According to r2SCAN meta-GGA, La2BiCuS5 (Pnma) has an avg. Bader charge (La) of 1.92 e, an avg. Bader charge (Bi) of 1.37 e, an avg. Bader charge (Cu) of 0.48 e and an avg. Bader charge (S) of -1.14 e.